DFT results

According to MS1, the (110) surface of MgSnN2 (I-42d) (3.4 Å film) has an electron affinity of 3.95 eV. According to DFT-PBEsol, a neutral Ti vacancy (site 3 of 3) in Ti5Sn2 (C2/m) (28-atom cell) has a density of states within about 0.4 eV of the Fermi energy of 1.183 states/eV per atom. According to r²SCAN+SOC, V3Ru (Fm-3m) has a V/N of 13.1 Å³ per atom. According to DFT (LDA), Tl substituting for Cd (site 5 of 5) in Cd5Zn5S8Te2 (P1) (1 in 10) (remark: doubtful) has a calculated widest DOS gap near the Fermi level EF of 0.231 eV.